Formula  Space group  System  Theory  Remark  Specific surface energy [J m⁻²]
Bi$_3$CuTi$_2$Zr$_3$ (11$\bar{2}$0) surface  P6$_3$/mcm, #193  -  r2SCAN+rVV10  -  1.40
TiNb3C4  Cmmm  (010) surface  DFT-r2SCAN  -  1.56
AlCoTc (102) surface  I4mm, #107  -  DFT-r2SCAN  -  2.48
TiW  Cmmm  (111) surface  DFT-r2SCAN  -  2.54
YSc3O6  Ia-3  (111) surface  DFT-PBEsol  -  0.99
AlZn$_2$CuSe$_4$ (110) surface  I$\bar{4}$2m, #121  -  r2SCAN+rVV10  -  0.60
MoPt2-type VPt2  Immm  (013) surface  DFT-r2SCAN  -  2.07
KBaHg6  P-6m2  (10-10) surface  DFT-r2SCAN  -  0.33
GaCoTc (001) surface  I4mm, #107  -  DFT-r2SCAN  -  2.15
AlBaGe (10$\bar{1}$2) surface  P$\bar{6}$m2, #187  -  DFT-r2SCAN  -  0.80
YNi4Si  Cmmm  (131) surface, no spin  DFT-r2SCAN  -  1.99
Ni$_2$Mn (112) surface  I4$_1$/amd, #141  -  DFT-r2SCAN  -  2.31
MoNb$_2$ (001) surface  I4/mmm, #139  -  DFT-r2SCAN  -  2.67
Ga$_3$Zr$_{10}$Sb$_3$ (10$\bar{1}$2) surface  P$\bar{6}$2m, #189  -  DFT-r2SCAN  -  1.59
Zn$_4$CdS$_5$ (01$\bar{1}$1) surface  P3m1, #156  -  DFT-r2SCAN  may be polar  0.56
L12 Al$_3$Hf (221) surface  Pm$\bar{3}$m, #221  -  DFT-r2SCAN  -  1.41
TiIrGe  Pnma  (210) surface  DFT-r2SCAN  -  1.74
ZnMgSe$_2$ (100) surface  I$\bar{4}$2d, #122  -  DFT-r2SCAN  -  0.67
low-cristobalite GaPO$_4$ (011) surface  -  -  DFT-r2SCAN  -  0.92
Cd$_8$Ni$_4$Li (111) surface  I4/mmm, #139  treated as non-magnetic  DFT-r2SCAN  -  0.99
Ga$_2$Ca$_2$Se$_2$S$_3$ (102) surface  Pbca, #61  -  DFT-r2SCAN  -  0.42
Fe$_2$RbTe$_3$ (010) surface  Cmcm, #63  -  DFT-r2SCAN  -  0.09
Ga$_4$Sc$_3$ (001) surface  Immm, #71  -  DFT-r2SCAN  -  1.17
In$_2$CdCu$_2$Se$_5$ (312) surface  Cm, #8  -  DFT-r2SCAN  -  0.41
La3MgBi5  P63/mcm  (30-34) surface  r2SCAN+rVV10  -  0.75
Zn$_3$MgSe$_4$ (110) surface  I$\bar{4}$2m, #121  -  DFT-r2SCAN  -  0.45
HfY$_4$N$_5$ (201) surface  C2/m, #12  -  DFT-r2SCAN  -  1.60
Ga$_3$Lu$_5$ (11$\bar{2}$2) surface  P6$_3$/mcm, #193  -  DFT-r2SCAN  -  1.18
L10 CuAu  P4/mmm  (101) surface  DFT-r2SCAN  -  1.12
AlBaLiF$_6$ (111) surface  P2$_1$/c, #14  -  DFT-r2SCAN  -  0.51
AlCu$_4$ (221) surface  P2$_1$3, #198  -  DFT-r2SCAN  -  1.70
Sc$_5$Ge$_3$ (10$\bar{1}$0) surface  P6$_3$/mcm, #193  -  DFT-r2SCAN  -  1.59